Computed values

Q: What does r2SCAN meta-GGA give for Zn2CdHgSe4 in P-42m (remark: doubtful: it includes the strain energy of another functional's geometry)?
A: The enthalpy of mixing ΔH_mix from the P4̄3m end members Zn₃CdSe₄ and CdHg₃Se₄ is 6.054 meV atom⁻¹.